crystal	case	theory	remark	ΔE_vac vs. the unmodified surface (referenced to the potential deep in the slab) [eV]
initially bare amorphous HfO2 surface after substitution of 2 Br for each of 0.8 O atoms per nm²	periodic surface cell, 1.20 nm² in area	rev-vdW-DF2//r2SCAN+rVV10	one patch of a glass that a learned potential made	0.46
HBr-covered Si(100), 5.1 molecules/nm² adsorbed on the clean p(2×2) buckled-dimer reconstruction	periodic surface cell, 1.18 nm² in area	rev-vdW-DF2//r2SCAN+rVV10	a rebuilt layer, which a real surface needn't reach; r2SCAN+rVV10 missed its lab check on level shifts	0.33